Simulation summary

GLLB-SC run on trigonal BaO₆Sb₂ [P3̄1m, no. 162], using the SrSb₂O₆ cell parameters finished: effective mass of electrons = 0.50 m0
DFT-PBEsol run on SnSiO4 [I-4], -3.6% uniaxial strain along [001] finished: effective mass of electrons = 0.60 m0
DFT-PBE run on Sr2ZnN2 [I4/mmm], +2.25% biaxial strain in the (001) plane finished: effective mass of electrons = 0.33 m0
DFT-r2SCAN run on c-BN, under 2 GPa finished: effective mass of electrons = 0.38 m0
DFT (LDA) run on InB3P4 [I-42m] finished: effective mass of electrons = 0.29 m0
optB88-vdW run on trigonal ordered Ga₀.₅Al₀.₅N [P3m1, no. 156], +1.2% (0001) biaxial strain finished: effective mass of electrons = 0.22 m0
DFT (LDA) run on antifluorite Li₂Se [Fm3̄m, no. 225], +1% (001) biaxial strain finished: effective mass of electrons = 0.37 m0
DFT-PBEsol run on BeTe [F-43m], +0.5% uniaxial strain along [111] finished: effective mass of electrons = 0.34 m0